{"compound": "Al2OZr3(110) slab", "space_group": "P4132, cubic", "system": "outermost layer a half-occupied layer of Zr2O2, subsurface Zr", "method": "r2SCAN", "mean in-plane tensile surface stress [N/m]": 0.8}
{"compound": "ordered SrI0.5Br1.5", "space_group": "R-3m, rhombohedral", "method": "r²SCAN+rVV10", "atomic volume [Å³ per atom]": 38.7}
{"compound": "gallium(III) arsenide", "system": "Mg_Ga-V_As complex", "method": "HSE06", "net spin magnetic moment ms at defect charge +2 [μB]": 0, "net spin magnetic moment ms at defect charge 0 [μB]": 0, "net spin magnetic moment ms at defect charge -1 [μB]": 1, "net spin magnetic moment ms at defect charge -2 [μB]": 0}
{"compound": "C13H14Cl2N2Zn(001) slab", "space_group": "P21/m, monoclinic", "system": "outermost layer 2 H, subsurface 2 H and H2Cl, from the bulk band edges", "method": "r²SCAN+rVV10", "ionisation energy [eV]": 6.53}
{"compound": "CuPt2Zn(101) slab", "space_group": "I4/mmm, tetragonal", "system": "outermost layer a half-occupied layer of Pt, subsurface Zn and, on the other side, outermost layer a half-occupied layer of Pt, subsurface Cu", "method": "r2SCAN", "average surface energy of the two slab faces [J/m²]": 2.03, "directionally averaged mean tensile surface stress f [N/m]": 1.8}
{"compound": "Na3DyCl6", "space_group": "P21/c", "system": "self-trapped hole", "method": "r²SCAN+rVV10", "self-trapping energy [eV]": 1.20, "Et − Ev [eV]": 2.98, "lattice deformation energy [eV]": 1.78}
{"compound": "O9P2Te2", "space_group": "Cc, monoclinic", "system": "point defect O_i, at the chemical potential limit most favorable to the defect", "method": "r²SCAN with HSE06 band edges", "midgap formation energy [eV]": 2.25}
{"compound": "ε-Ag2V4O11", "space_group": "C2/m", "system": "Sr on Ag's site, in equilibrium with the phases into which the crystal would decompose", "method": "r²SCAN with HSE06 band edges", "midgap formation energy [eV]": 0.07}
{"compound": "CdSb2Si", "space_group": "I-42d, tetragonal", "system": "point defect H_i, at the chemical potential limit most favorable to the defect", "method": "r²SCAN+rVV10 with HSE06 band edges", "formation energy at the VBM for charge state +1 [eV]": 1.34, "formation energy at the VBM for charge state -1 [eV]": 1.89}
{"compound": "Ca2Co6P5(101) slab", "space_group": "I4/mmm, tetragonal", "system": "outermost layer Co, subsurface P, P, Co and Ca", "method": "r2SCAN", "work function [eV]": 4.40}
{"compound": "ZrSiO4", "space_group": "I41/amd", "system": "La on Zr's site next to interstitial H", "method": "HSE06", "binding energy of the complex for (La_Zr-H_i)^+2 formed from La_Zr^+1 + H_i^+1 (isolated defects minus complex) [eV]": 0.12, "binding energy of the complex for (La_Zr-H_i)^0 formed from La_Zr^-1 + H_i^+1 (isolated defects minus complex) [eV]": 0.48, "binding energy of the complex for (La_Zr-H_i)^-2 formed from La_Zr^-1 + H_i^-1 (isolated defects minus complex) [eV]": -0.04}
{"compound": "tetragonal yttrium oxyfluoride", "space_group": "P4/nmm, tetragonal", "system": "point defect S_F", "method": "HSE06", "charge-state transition level (+2/+1) referenced to the VBM [eV]": 0.67, "charge-state transition level (+2/+1) under the CBM [eV]": 5.97, "charge-state transition level (+1/−1) referenced to the VBM [eV]": 2.10, "charge-state transition level (+1/−1) under the CBM [eV]": 4.53}
{"compound": "Co4Si(101) slab", "space_group": "I4/m, tetragonal", "system": "outermost layer a half-occupied layer of Si, subsurface Co", "method": "r2SCAN", "work function [eV]": 4.72}
{"compound": "Ag2CdS4Sn", "space_group": "Pc, monoclinic", "system": "point defect Cr_Sn", "method": "r²SCAN+rVV10 with HSE06 band edges", "charge-state transition level (+1/0) referenced to the VBM [eV]": 0.30, "donor ionization energy (+1/0) [eV]": 1.29, "acceptor ionization energy (0/−1) [eV]": 1.48, "charge-state transition level (0/−1) under the CBM [eV]": 0.10}
{"compound": "O12Y4Zr3", "space_group": "P-1, triclinic", "system": "point defect Cl_O, 2i site at (0.41, 0.58, 0.18)", "method": "r²SCAN with HSE06 band edges", "emission bandwidth at room temperature for hole capture by a center of charge 0 [eV]": 0.64}
{"compound": "Pb0.622Mg0.378Se", "space_group": "Fm-3m, cubic", "system": "randomly substituted solid solution", "method": "r²SCAN+rVV10", "alloy formation energy relative to the end members [meV per atom]": 55.1, "ΔH_mix/[x(1 − x)] [eV per shared site]": 0.469, "ρ_calc [g/cm³]": 6.96, "excess volume over the linear Vegard interpolation between end members [%]": 1.9}
{"compound": "AsMgPt5(100) slab", "space_group": "P4/mmm, tetragonal", "system": "outermost layer Pt3As, subsurface MgPt2", "method": "r2SCAN", "work function [eV]": 5.23}
{"compound": "O6PtSbSr2(100) slab", "space_group": "C2/m, monoclinic", "system": "outermost layer Sr, subsurface O", "method": "r2SCAN", "remark": "The ionisation energy lies outside the usual range, so it may be wrong", "sphere-integrated magnetisation of the outermost platinum atoms [μB]": 0.38}
{"compound": "Ni7PtSi8(001) slab", "space_group": "P-1, triclinic", "system": "outermost layer Ni3PtSi4, subsurface Ni4Si4", "method": "r2SCAN", "surface formation energy [J/m²]": 1.89}
{"compound": "germanium", "system": "In_Ge-Sb_Ge complex", "method": "r2SCAN", "binding energy of the complex for (In_Ge-Sb_Ge)^0 formed from In_Ge^-1 + Sb_Ge^+1 (isolated defects minus complex) [eV]": 0.41}
{"compound": "AsCaFMgO4", "space_group": "C2/c, monoclinic", "system": "point defect V_Mg", "method": "r²SCAN with HSE06 band edges", "ZPL energy for electron capture by the -1 charge state [eV]": 4.06, "lattice reorganization energy λ (e⁻ capture, initial q = -1) [eV]": 1.63, "average vibrational quantum for electron capture by a centre of charge -1 [meV]": 61, "lower limit of the Huang-Rhys parameter for electron capture at q = -1": 26.9, "classical barrier height Eb for radiationless electron capture at defect charge -1 [eV]": 0.90, "peak emission energy Eem for electron capture at charge -1 (if radiative) [eV]": 2.43}
{"compound": "silver orthoarsenate", "space_group": "P-43n, cubic", "method": "r2SCAN", "shortest As–O distance [Å]": 1.70, "shortest Ag–O distance [Å]": 2.37}
{"compound": "zinc telluride", "space_group": "P63mc, hexagonal", "system": "point defect V_Te, 2b site (1/3, 2/3, 0.84)", "method": "HSE06", "remark": "further charges may be stable", "charge-state transition level (+2/0) referenced to the VBM [eV]": 0.90, "charge-state transition level (+2/0) under the CBM [eV]": 1.43, "charge-state transition level (0/−2) referenced to the VBM [eV]": 1.65, "charge-state transition level (0/−2) under the CBM [eV]": 0.68}
{"compound": "AgO4PdRh(001) slab", "space_group": "Imma, orthorhombic", "system": "outermost layer a half-occupied layer of Ag, subsurface 2 O, from the bulk band edges", "method": "r2SCAN", "EA [eV]": 4.49}
{"compound": "CoGaZr(11-20) slab", "space_group": "P-62m, hexagonal", "system": "outermost layer 2 Ga, subsurface 3 Co and, on the other side, outermost layer Ga, subsurface 2 Zr", "method": "r2SCAN", "average surface energy of the two slab faces [J/m²]": 2.09, "directionally averaged mean tensile surface stress f [N/m]": 1.6}
{"compound": "ordered Mg0.25Cd0.75Te", "space_group": "I-42m, tetragonal", "system": "point defect Li_Mg", "method": "r²SCAN+rVV10 with HSE06 band edges", "charge-state transition level (+1/0) referenced to the VBM [eV]": 0.02, "donor ionization energy (+1/0) [eV]": 1.99, "acceptor ionization energy (0/−1) [eV]": 0.10, "charge-state transition level (0/−1) under the CBM [eV]": 1.91}
{"compound": "θ-aluminium oxide", "space_group": "C2/m, monoclinic", "system": "migration of the Sn interstitial, net charge +4", "method": "HSE06", "remark": "r2SCAN's barrier changed by +0.51 eV from the smaller supercell to the larger, so it may not be converged in the cell's size; In r2SCAN a form with the displaced host atom further from the guest, or the host further rearranged, lies up to 0.4 eV below the lowest compact form; The r2SCAN search in 100 sites also met a path whose top is at only about 1.6 eV", "migration energy barrier along the [0 0 1] direction [eV]": 2.28}
{"compound": "6H-ZnSe", "space_group": "P63mc", "system": "(21-30) surface, ending in ZnSe over ZnSe, from the bulk band edges", "expt.": "ZnSe (phase not stated): ionisation energy 6.82 eV (photothreshold)", "method": "r2SCAN", "ionisation energy [eV]": 6.03}
{"compound": "beta-Si3N4", "space_group": "P63/m", "system": "C on Si's site next to Mg on Si's site", "method": "HSE06", "remark": "the host may rearrange around C_Si–Mg_Si(+1)", "binding energy of the complex for (C_Si-Mg_Si)^+1 formed from C_Si^+1 + Mg_Si^0 (isolated defects minus complex) [eV]": 2.88}
{"compound": "Cr3La2MoO12Sr2(11-3) slab", "space_group": "C2/m, monoclinic", "system": "outermost layer 4 O, subsurface O", "method": "r²SCAN+U", "surface formation energy [J/m²]": 1.44}
{"compound": "CdMg2Se4Zn", "space_group": "I-42m, tetragonal", "system": "point defect F_Se", "method": "HSE06", "charge-state transition level (+1/−1) referenced to the VBM [eV]": 2.33, "charge-state transition level (+1/−1) under the CBM [eV]": 0.38}
{"compound": "ordered ScSe0.5S0.5", "space_group": "R3m, rhombohedral", "method": "r2SCAN", "atomic volume [Å³ per atom]": 19.0}